MoSn2 [P6_222, #180] was studied in PET-MAD-S 1.6 (machine-learned potential), where its volume equals 19 Å³ per atom.